compound  space group  system  functional  mean width of the phonons, as a share of their frequency, at 300 K by the Boltzmann equation in r2SCAN [%]  share of the lattice thermal conductivity that is tunnelling between modes at 300 K by the Boltzmann equation in r2SCAN [%]
B2 ScAl  Pm-3m  temperature: 300  Boltzmann equation in r²SCAN  1.76  2.37